Simulation summary

| Compound | System | Functional | Remark | Core-level C 1s binding-energy shift (relative to C bonded to 3 H and N in gaseous Ga(NMe2)3) [eV] | Initial-state part of the C 1s shift (relative to C bonded to 3 H and N in gaseous Ga(NMe2)3) [eV] | Final-state (screening) part of the C 1s shift (relative to C bonded to 3 H and N in gaseous Ga(NMe2)3) [eV] |
|---|---|---|---|---|---|---|
| (101) surface of α-cristobalite SiO2 with a single-silanol density of 4.9 nm⁻² | C atom (in C2H6GaN; bonded to 3 H and N; one of 2 alike) of the adsorbed product of the step O-Ga(NMe2)2* + H → O-Ga(NMe2)* + HNMe2 (earlier: Ga(NMe2)3 monomer binds at O-H and loses NMe2 as HNMe2), 0.61 nm⁻² coverage | r2SCAN ΔSCF on r2SCAN+rVV10 geometries | not checked against measurements; the product may have lower forms | 0.18 | 0.82 | -0.64 |